Computed values

r2SCAN ΔSCF on r2SCAN+rVV10 geometries gives an S atom (in C2H5S; bonded to C, and to 3 W of the surface) of reacted EtSH (split into C2H5S (on W) and H (on W)) on O-covered W(110) (0.50 ML, threefold sites, 2×1) (surface coverage 0.88 nm⁻²) (remark: not checked against measurements; other products may be lower) a core-level S 2p3/2 binding-energy shift (relative to S bonded to H and C in gaseous EtSH, after adding the adsorbate-free surface's work function) of -1.61 eV, an initial-state part of the S 2p3/2 shift (relative to S bonded to H and C in gaseous EtSH, after adding the adsorbate-free surface's work function) of 1.98 eV and a final-state (screening) part of the S 2p3/2 shift (relative to S bonded to H and C in gaseous EtSH, after adding the adsorbate-free surface's work function) of -3.59 eV.